{"formula": "Hf-Ta-Co compound HfTa₂Co₉", "sg": "R3̄m", "xc": "r²SCAN", "Drude plasma frequency [eV]": 2.73, "square root of the mean-square Fermi velocity [×10⁵ m/s]": 1.82, "bulk resistivity × electron mean free path [×10⁻¹⁶ Ω m²]": 14.0, "min. plasma freq. [eV]": 2.54, "largest intraband plasma frequency [eV]": 2.83, "figure of merit ρλ along the optimal transport axis [×10⁻¹⁶ Ω m²]": 13.1}
{"formula": "Ca-Ir-Zn-In compound CaIrZnIn", "sg": "C2/m", "xc": "r²SCAN", "E_form [eV/atom]": -0.5}
{"formula": "lutetium niobium oxide (LuNbO₄)", "sg": "C2/m", "xc": "r²SCAN", "shear modulus μ [GPa]": 40.3, "Young's modulus [GPa]": 111, "Poisson ratio (ν)": 0.38, "density [g/cc]": 6.21, "hydrostatic bulk modulus [GPa]": 151, "A_U": 2.6}
{"formula": "Laves phase RbBi₂", "xc": "r²SCAN+rVV10", "ε_2 at 3 eV excluding the intraband (Drude) term": 1.6, "ε_2 at 5 eV excluding the intraband (Drude) term": 5.9}
{"formula": "barium aluminum niobium oxide (Ba₂AlNbO₆)", "sg": "R3̄m", "xc": "r²SCAN", "Nb-site V_zz [×10²¹ V/m²]": 0.04, "asymmetry parameter η of the Nb EFG tensor": 0.00, "Nb quadrupolar coupling constant C_Q (absolute value) [MHz]": 0.309, "highest pure quadrupole resonance frequency of niobium [MHz]": 0.052}
{"formula": "potassium manganese gold bromide (K₂MnAuBr₆)", "sg": "I4/m", "xc": "r²SCAN+U+rVV10 shifted to the HSE06 gap", "theoretical onset–gap separation (E_onset − E_gap) [eV]": 0.19, "absorption threshold for vertical transitions at α = 10 μm⁻¹ [eV]": 1.52, "α_direct at λ = 589 nm [per μm]": 22, "photovoltaic efficiency limit of a 0.5 μm film from direct optical transitions [%]": 25.3}
{"formula": "Sc-Ru-Pt-Al compound ScRuPtAl", "sg": "F4̄3m", "xc": "r²SCAN", "reflectance dip wavelength [nm]": 480, "reflectance at the dip [%]": 38}
{"formula": "scandium gold oxide (Sc₃AuO)", "sg": "I4/mcm", "xc": "r²SCAN", "E_form [eV/atom]": -1.8}
{"formula": "PbB₄O₇", "sg": "Pmn2₁", "xc": "r²SCAN", "VB1–VB2 splitting [eV]": 0.19}
{"formula": "BaLaNiNbO₆", "sg": "P1", "xc": "r²SCAN+U", "E above hull [meV atom⁻¹]": 30, "density [g/cc]": 6.67}
{"formula": "ScMg2", "sg": "I41/amd", "xc": "r²SCAN", "V/N [Å^3/atom]": 23}
{"formula": "K2TlF3", "sg": "C2/m", "xc": "r²SCAN", "E_form [eV/atom]": -2.6}